According to r2SCAN, the GaNi2Ca (10-10) surface (space group P6_3/mmc) (10.6 Å film) has an average nearest-neighbor distance of 2.463 Å, a film thickness (nucleus to nucleus) of 9.155 Å and a shortest interatomic distance of 2.318 Å.
At the r2SCAN level, the (100) surface of BaLaS2F (space group P4/nmm) (8.3 Å film) shows an average nearest-neighbor distance of 2.639 Å, a film thickness (nucleus to nucleus) of 6.599 Å and a shortest interatomic distance of 2.462 Å.
At the r2SCAN level, the RuB (110) surface (space group I4_1md) (4.0 Å film) shows an average nearest-neighbor distance of 2.074 Å, a film thickness (nucleus to nucleus) of 2.656 Å and a shortest interatomic distance of 2.068 Å.
At the PBEsol level, a film, in (100) orientation, of TaAsO5 (about 10 Å thick (on the ordered crystal's own axes), with S for the outermost O) shows an average nearest-neighbor distance of 1.794 Å, an out-of-plane distance between the outermost atoms of 10.60 Å and a substituent–host NN distance in the slab of 2.040 Å.